We ran r²SCAN with spin–orbit coupling on AlCrNbO6 in P42nm and found that its Cr orbital moment for magnetization along the c axis is -0.032 Bohr magnetons and its m_orb(Cr) for M ∥ a is -0.032 Bohr magnetons. When Nb4Mo3Ir in Pmmm is calculated with r2SCAN meta-GGA, the ε′(633 nm) is -11 and the optical dielectric constant (imaginary part, 633 nm) is 36. We ran r²SCAN+rVV10 on CaYCuTe3 in P21/m and found that its ΔEf is -1.34 eV/atom. When Sc2AlF9 in P-3m1 is calculated with r²SCAN shifted to the HSE06 gap, the long-wavelength refractive index is 1.40, the ion-clamped dielectric constant is 1.96, the refractive index n (λ = 589 nm) is 1.41, the Δn(λ → ∞) is 0.003, the Δn at 589 nm is 0.003 and the Abbe number Vd is 86. We ran r2SCAN meta-GGA on NpMn2Si2 in I4/mmm and found that its worst-axis resistivity scaling figure of merit ρ0 × λ is 58.1 ×10⁻¹⁶ Ω m². We ran r2SCAN meta-GGA on EuPdAt4O12 in C2 and found that its cell volume per atom is 14.8 Å3/atom. We ran r2SCAN meta-GGA on SrAg2Ga6 in Immm and found that its average Bader volume of Sr is 20.1 Å³, its average Bader volume of Ag is 20.0 Å³ and its average Bader volume of Ga is 21.0 Å³. We ran r2SCAN meta-GGA on Ba2Zn3In4Al in P-4m2 and found that its mean Bader effective charge QB of Ba is 1.22 e, its mean Bader effective charge QB of Zn is -0.32 e, its mean Bader effective charge QB of In is -0.47 e and its mean Bader effective charge QB of Al is 0.40 e. When Sr2RhPd3Sn4 in P-4m2 is calculated with r2SCAN meta-GGA (remark: metallic, and in good metals electrons carry most of the heat), the Pugh's ratio B/G is 3.84, the P-wave velocity VP is 3.78 km s⁻¹, the transverse sound velocity is 1.66 km s⁻¹, the mean sound speed is 1.88 km s⁻¹, the T_Debye is 197 K and the theoretical minimum κL is 0.49 W/m·K. We ran r2SCAN meta-GGA on EuCu2 in Imma and found that its 400–700 nm absorption cross section per volume of a sphere in water in the small-particle limit is 22 μm²/μm³ and its 700–1350 nm absorption cross section per volume of a sphere in water in the small-particle limit is 5.4 μm²/μm³. When RbPbMn2Br8 in P-3 is calculated with HSE06 hybrid DFT, the calculated minimum vertical gap between the valence and conduction bands is 0.29 eV. When Ba3AgAl4 in Pmmn is calculated with r2SCAN meta-GGA, the unscreened Drude plasma energy is 2.09 eV, the lowest bare plasma energy over all polarisations is 0.80 eV, the energy of the lowest plasmon mode is 9.85 eV, the solar absorptance at zero transmittance is 48 %, the visible light transmission (VLT) through a 10 nm film is 29 % and the hyperbolic bandwidth is 0.00 eV. When Co3Se8 in R-3 is calculated with r2SCAN meta-GGA, the average Bader volume of Co is 10.7 Å³ and the average Bader volume of Se is 20.9 Å³. When CeYO2Te in I4mm is calculated with r2SCAN meta-GGA, the electric field gradient Vzz at Y is 8.94 ×10²¹ V/m², the electric field gradient asymmetry η at the yttrium nucleus is 0.04, the electric field gradient Vzz at O is -1.12 ×10²¹ V/m², the electric field gradient asymmetry η at the oxygen nucleus is 0.07, the absolute value of the nuclear quadrupole coupling constant of oxygen is 0.693 MHz and the highest O NQR frequency is 0.208 MHz. We ran r²SCAN shifted to the HSE06 gap with spin–orbit coupling on CsNpO4 in P4/mmm and found that its refractive index perpendicular to the c axis at 589 nm is 2.44 and its index of refraction along c at a wavelength of 589 nm is 2.05. When V5Ge2B in I4/mcm is calculated with r2SCAN meta-GGA, the net magnetization is 0.00 μB/atom. We ran r²SCAN+rVV10 on LiTl3Np2Te6 in C2/m and found that its out-of-plane hole effective mass (⊥ ab) is 0.58 m0, its hole effective mass along a is 1.6 m0 and its hole effective mass along [010] is 1.6 m0. When Rb3GdSi2O7 in P63/mmc is calculated with r2SCAN meta-GGA, the mean Bader effective charge QB of Rb is 0.85 e, the mean Bader effective charge QB of Gd is 2.23 e, the mean Bader effective charge QB of Si is 3.31 e and the mean Bader effective charge QB of O is -1.63 e. When La8PtAs3Te4 in R-3m is calculated with r²SCAN+rVV10, the minimum La–Pt interatomic distance is 3.00 angstrom, the minimum La–As interatomic distance is 3.05 angstrom and the minimum La–Te interatomic distance is 3.27 angstrom. When NbFeCoAl in F-43m is calculated with r2SCAN meta-GGA, the cell volume per atom is 13.2 Å3/atom. When Sc3Au2Zn7 in R-3m is calculated with r2SCAN meta-GGA, the colour parameter L* is 74, the CIELAB red-green coordinate a* is 7, the b* coordinate in CIELAB colour space is 4 and the colour coordinate C* (CIELAB) is 8. We ran r2SCAN meta-GGA on Na2SrNpO4 in P2/m and found that its cell volume per atom is 15.1 Å3/atom. When Y2NiGe2 in C2/m is calculated with HSE06 hybrid DFT, the calculated bandgap is 0.00 eV. We ran r2SCAN meta-GGA on Y6PtSe4 in Cmcm and found that its worst-axis resistivity scaling figure of merit ρ0 × λ is 50.8 ×10⁻¹⁶ Ω m². We ran r2SCAN meta-GGA on TiCo2Cu in Fm-3m and found that its plasma frequency ωp is 3.93 eV, its rms band velocity at the Fermi level is 3.63 ×10⁵ m/s and its ρλ is 12.1 ×10⁻¹⁶ Ω m². When YCo2Sb2 in I4/mmm is calculated with r2SCAN meta-GGA, the 400–700 nm absorption cross section per volume of a sphere in water in the small-particle limit is 16 μm²/μm³ and the 700–1350 nm absorption cross section per volume of a sphere in water in the small-particle limit is 6.6 μm²/μm³. When YRh2PdGa4 in R-3m is calculated with r2SCAN meta-GGA, the plasma frequency ωp is 4.60 eV, the rms band velocity at the Fermi level is 5.57 ×10⁵ m/s, the ρλ is 14.7 ×10⁻¹⁶ Ω m², the ωp,min is 2.77 eV, the highest plasma frequency ωp in any direction is 5.28 eV and the product of resistivity and electron mean free path along the most favourable axis is 11.8 ×10⁻¹⁶ Ω m². When TlCeP2S6 in P21/c is calculated with r2SCAN meta-GGA, the P 3p orbital occupancy per atom is 2.9, the S 3p orbital occupancy per atom is 4.5 and the occupied S 3p band center relative to the valence band maximum is -3.03 eV. We ran r²SCAN+rVV10 on LuPo in Fm-3m and found that its absorptive part of the interband relative permittivity at 0.5 eV is 19, its absorptive part of the interband relative permittivity at 0.75 eV is 9.3, its absorptive part of the interband relative permittivity at 1 eV is 8.2, its absorptive part of the interband relative permittivity at 1.25 eV is 8.6, its absorptive part of the interband relative permittivity at 1.5 eV is 7.7 and its absorptive part of the interband relative permittivity at 2 eV is 6.0. When MnZrF6 in C2/m is calculated with r²SCAN+U+rVV10, the electric field gradient Vzz at Mn is 4.02 ×10²¹ V/m², the electric field gradient asymmetry η at the manganese nucleus is 0.31, the absolute value of the nuclear quadrupole coupling constant of manganese is 32.1 MHz, the highest Mn NQR frequency is 9.46 MHz, the electric field gradient Vzz at Zr is 9.11 ×10²¹ V/m² and the electric field gradient asymmetry η at the zirconium nucleus is 0.84. When Bi2CrO6 in Aea2 is calculated with r2SCAN meta-GGA, the O 2p orbital occupancy per atom is 4.8 and the occupied O 2p band center relative to the valence band maximum is -2.72 eV. We ran r²SCAN shifted to the HSE06 gap on LuAl3C3 in P63/mmc and found that its refractive index perpendicular to the c axis at 589 nm is 3.62 and its index of refraction along c at a wavelength of 589 nm is 3.52.